formula  symmetry  system  method  remark  result
near-interface Si dangling bond with three Si back-bonds at Al2O3/Si(001)  -  0.9 Å into the Si from interface 1, the upper (001) face of Si against Al2O3, total charge 0, reaction: Si-H + NH3 → Si-NH2 + H2  HSE  one path at one site in one model; an end point may not be fully relaxed; the path dips below its start; not checked against measurements  reaction energy ΔE_r (E_FS − E_IS) -0.62 eV
Nb-alloyed KTaO3 perovskite with 6 Nb on the Ta sublattice per 8 formula units  -  one quasirandom supercell, relaxed to zero stress, Cm, pseudocubic axes chosen so that a ≤ b ≤ c  PBEsol on r2SCAN+rVV10 geometries  this method missed its lab check; one mode may be slightly unstable  ε_∞ along a 5.60; ε_∞ (E ∥ b) 5.60; electronic (ion-clamped) permittivity along c 5.48
gaseous MoBr2(CO)  -  name: dibromo(carbonyl)molybdenum  G0W0@ωB97X-D3(BJ)//ωB97X-D3(BJ)  not checked against measurements  electron binding energy of occupied level 13, numbered downward from the highest with degenerate levels taken together 16.5 eV; electron binding energy of occupied level 14, numbered downward from the highest with degenerate levels taken together 17.1 eV; electron binding energy of occupied level 15, numbered downward from the highest with degenerate levels taken together 17.2 eV; electron binding energy of occupied level 16, numbered downward from the highest with degenerate levels taken together 17.6 eV; electron binding energy of occupied level 17, numbered downward from the highest with degenerate levels taken together 20.4 eV; electron binding energy of occupied level 18, numbered downward from the highest with degenerate levels taken together 23.5 eV
amorphous In2O3  -  In atom (bonded to 6 O; 2.61 Å from the defect) at interstitial H (charge -1; as a hydroxyl; nearest metals In at 2.6 Å, In at 2.7 Å, In at 2.7 Å, In at 2.8 Å and In at 2.9 Å)  r²SCAN  such values missed their lab check, which had only other elements; a learned potential made the glass; it may ionize in a larger cell; metals trap two of the electrons, and in HSE06 such forms are almost never as stable as charge +1; includes a lasting rearrangement of the glass  ¹¹⁵In nuclear quadrupole coupling constant (C_Q) 241 MHz; η_Q 0.42
ferroelectric orthorhombic hafnia  -  Zr_Hf-Zr_Hf pair, charge -1, spin 1/2, about C1 symmetry, nucleus: Hf with 7 O at 2.06 to 2.23 Å, 3.51 Å from the atom with the most spin  PBEsol on HSE06 geometries  the electron may be partly the host's own  integrated spin magnetization in the atom's Voronoi volume 0.019 electrons
gaseous CrF5  -  name: chromium pentafluoride  binary-encounter-Bethe (BEB) theory on G0W0 levels//ωB97X-D3(BJ)  not checked against measurements  electron-impact TICS at 200 eV 8.58 Å²; electron-impact TICS at 500 eV 5.84 Å²; electron-impact TICS at 1000 eV 3.77 Å²
beta-silicon nitride  -  Ir_Si center, charge -2, spin 1/2, about C1 symmetry, nucleus: Si with 4 N at 1.64 to 1.76 Å, 3.14 Å from the atom with the most spin  PBEsol on HSE06 geometries  the ground state is unsure  integrated spin magnetization in the atom's Voronoi volume 0.009 electrons
wurtzite aluminum nitride  P6_3mc, #186  Mg_Al-C_N pair, lowest formation energy configuration for each q  HSE  the spin is unsure; not checked against measurements  thermodynamic transition level ε(0/-1) relative to the valence band maximum at a hydrostatic volumetric strain of -1.5% 1.256 eV; thermodynamic transition level ε(0/-1) relative to the valence band maximum at a hydrostatic volumetric strain of +1.5% 1.256 eV; thermodynamic transition level ε(0/-1) relative to the valence band maximum under -2% biaxial strain in the (001) plane 1.486 eV; thermodynamic transition level ε(0/-1) relative to the valence band maximum under +2% biaxial strain in the (001) plane 1.042 eV; thermodynamic transition level (0/-1) relative to the valence band maximum, uniaxial stress along [100] giving -1% strain, energetically preferred orientation 1.347 eV; thermodynamic transition level (0/-1) relative to the valence band maximum, uniaxial stress along [100] giving +1% strain, energetically preferred orientation 1.250 eV
loss of the acac ligand from Ir(acac)* to give Ir* and acac* on Ir(100)  -  acac: acetylacetonate  RPBE//rev-vdW-DF2  no saddle was found on the path  energy barrier of the proposed pathway from the adsorbed reactant 0.65 eV
pristine cobalt (0001) substrate  -  Cl atom (bonded to W) of intact adsorbed WCl5, θ = 1.19 nm⁻²  r2SCAN ΔSCF on r2SCAN+rVV10 geometries  not checked against measurements; a charge-transfer final state, so the main line may lie higher  ΔBE(Cl 2p3/2) vs. Cl bonded to H in HCl(g) (adsorbate-free surface work function Φ added) -4.64 eV; electronic relaxation part of the work-function-corrected chlorine 2p3/2 XPS shift vs. Cl attached to H in HCl vapour (Φ of the adsorbate-free surface added) -3.93 eV
amorphous Ga-Zn oxide (Ga:Zn = 5:1)  -  O atom (bonded to 3 Ga and 1 Zn; to 2 Ga and 1 Zn without the defect; 2.54 Å from the defect) at an O vacancy with one H 2.0 Å away (charge -1; as H on metal; the missing O was bonded to 3 Ga; the metals nearest to the vacant site are Ga at 1.2 Å, Ga at 1.5 Å, Ga at 2.9 Å, Ga at 3.3 Å and Ga at 3.5 Å)  LAK on r2SCAN geometries  such values missed their lab check; a learned potential made the glass; metals trap two of the electrons; includes a lasting rearrangement of the glass  C_Q(¹⁷O) 2.42 MHz
4H-SiC  P63mc  Ga on Si's site next to vanadium (V, which isn't a vacancy) on Si's site, 4H polytype, charge -1, spin 1/2, on the hexagonal site of Si and the quasi-cubic site of Si, about Cs symmetry, nucleus: V with 4 C at 1.92 to 1.98 Å, part of the defect and with the most spin  PBEsol on HSE06 geometries  not checked against measurements  quadrupole coupling constant e²qQ/h for ⁵¹V -4.33 MHz